Crystal  Symmetry  Case  Theory  Remark  Surface formation energy [J m⁻²]
InAl2AsSb2 (100)  Imm2  10.8 Å thick film  r²SCAN  -  0.6
VGe2 (100)  I4/mmm  8.1 Å thick film  r²SCAN  doubtful  1.7
Au5Ag4In2  Pbam  (010) surface, 9.3 Å film  SevenNet-l3i5 (machine-learned potential)  -  0.5
Na2Cu2ZrS4 (001)  C2/m  6.5 Å thick film  r²SCAN  -  0.3
Hf5SnSb2 (101)  I4/mcm  12.5 Å thick film  SevenNet-l3i5 (machine-learned potential)  -  1.0
CoCuSnBi (11-20)  P3m1  4.1 Å thick film  r2SCAN+rVV10  -  1.0
NbPd2Al3 (101)  P4/mmm  8.5 Å thick film  MS-PBEl  doubtful: it includes the strain energy of another functional's geometry  1.9
IrSnTe4  C2/m  (010) surface, 8.2 Å film  optB88-vdW  doubtful: it includes the strain energy of another functional's geometry  0.7